Formula & Case & Method & Remark & Infrared intensity per cell for polarization perpendicular to the surface [km/mol] \\
\hline
α-cristobalite SiO2(101) with 4.9 single silanols per nm² & band of the Si-O stretch of OH bonded to Si (mixed with the motion of the slab's own bonds; the lower in wavenumber of 2 such; one mode per cell) at the reacting site after the step O-H* + HfCl4 → O-HfCl3* + HCl, 1.6 nm² cell & r²SCAN+rVV10 & not checked against measurements; the product may have lower forms & 35 \\
otherwise hydrogen-terminated Si(110) surface & band of the bend of SiH bonded to three Si (4 modes per cell) at the reacting site before the step SiH3Cl(g) → SiH3* + Cl* (at two bonded surface atoms (bare Si and bare Si)), in-plane cell area of 1.3 nm² & DFT-PBEsol & not checked against measurements & 1.4 \\
β-Si₃N₄(0001) with NH₂ and NH coverages of 6.0 and 6.0 nm⁻² & band of the C-H stretch of CH2 bonded to C and N (the lower in wavenumber of 2 such; 4 modes per cell) at the reacting site after the step N-H* + Hf(NEtMe)4 → N-Hf(NEtMe)3* + HNEtMe, in-plane cell area of 1.5 nm² & r²SCAN+rVV10 & not checked against measurements; the product may have lower forms & 24 \\